Computed values

Calculations on ScFeAu4 (P4/mmm) with DFT-r2SCAN (remark: doubtful: the run may have ended in a false, metastable or unconverged electronic or spin state) yield a density of states within about 0.4 eV of the Fermi level of 0.514 states/eV per atom, a spin polarisation near the Fermi level of -33.68 %, a highest zone-centre vibration of the computed cell of 255.2 cm⁻¹ and a largest spin moment on one atom of 3.439 μB.
Calculations on tetragonal Zr₄GeSi (I422) with HSE12 yield a calculated band gap of 0.00 eV.
Calculations on cubic Mg-Ni-Au compound Mg₂NiAu (Fm3̄m) with DFT (LDA) yield a volume of 14.9 Å³/atom.
With DFT-r2SCAN, we obtain for orthorhombic Y₄AsBiSb₂ (Cmmm) (under biaxial strain of -3.6% in the (001) plane) (remark: without LO-TO splitting) a highest zone-center phonon of 217 cm-1.
With PET-OMAD-S (machine-learned potential), we obtain for monoclinic Cs₂Na₂Cd₂Te₃Se (C2) a formation energy of -0.83 eV/atom.
With DFT-PBEsol, we obtain for tetragonal yttrium lithium fluoride (YLi₅F₈) (I4̄m2) (at the lattice parameters of LaLi₅F₈) (remark: without LO-TO splitting) a highest zone-center phonon of 493 cm-1.
With DFT-r2SCAN, we obtain for monoclinic MgAs₂O₄ (C2/m) (remark: doubtful: two programs disagree under PBEsol) a volume of 15.0 Å³/atom.
With SCAN, we obtain for cubic SnP a volume of 21.4 Å³/atom.
With PET-MAD-S 1.6+D3(BJ) (machine-learned potential), we obtain for MgAl2Se4 (R-3m) a volume of 23.6 Å³/atom.
With DFT-HSE06, we obtain for orthorhombic scandium aluminum nitride (Sc₂AlN₃) (Immm) a longest distance from N to its first shell of neighbours of 2.247 Å.
Calculations on tetragonal platinum silicide (Pt₂Si) (I4/mmm) (shear strain of +3.6% between the [110] and [001] directions) with DFT-PBEsol (remark: without LO-TO splitting) yield a highest zone-center phonon of 358 cm-1.
Calculations on monoclinic sodium lithium indium oxide (Na₄LiInO₄) (C2) with DD-r2SCANH+SOC yield a calculated band gap of 3.53 eV.